DFT results

| Compound | System | Theory | Remark | Mean energy of the minority-spin W d level in the conduction band (above the valence band edge) [eV] | Bottom of the minority-spin W d level in the conduction band (above the valence band edge) [eV] | Top of the minority-spin W d level in the conduction band (above the valence band edge) [eV] | Fractional occupation of the conduction-band W d level in the minority spin channel [%] | Share on W of the minority-spin W d level in the conduction band [%] |
|---|---|---|---|---|---|---|---|---|
| heavily W-doped In₂O₃ (Ia-3) with 3.12% substitution on the In sublattice (9.5×10²⁰ cm⁻³) | periodically repeated neutral dopants, site with 6 O neighbors and point symmetry 2, r2SCAN lattice constants of the pristine host, no SOC | LAK on r2SCAN geometries | not checked against measurements; another form is close in energy, and other methods may prefer it | 5.24 | 4.85 | 5.71 | 0.0 | 46 |
| SnO2 (P42/mnm) with W on 2.08% of the Sn sites (5.7×10²⁰ cm⁻³) | periodic array of neutral dopants, at the undoped r2SCAN lattice, no spin-orbit coupling | LAK on r2SCAN geometries | not checked against measurements | 3.84 | 3.65 | 4.02 | 0.0 | 64 |
| W-doped In₂O₃ (Ia-3, 6.25% of In sites substituted, 1.9×10²¹ cm⁻³) | periodically repeated neutral dopants, site with 6 O neighbors and point symmetry 2, r2SCAN lattice constants of the pristine host, no SOC | TASK on r2SCAN geometries | not checked against measurements; another form is close in energy, and other methods may prefer it | 5.96 | 5.27 | 6.68 | 0.0 | 55 |
| C2/m β-Ga₂O₃ with 8.33% W-for-Ga substitution (3.2×10²¹ dopants per cm³) | r2SCAN cell dimensions of the dopant-free crystal, periodic neutral dopants on 6-coordinate sites with O ligands, local point group m, spin-orbit effects excluded | LAK on r2SCAN geometries | not checked against measurements | 6.66 | 6.15 | 7.27 | 0.0 | 59 |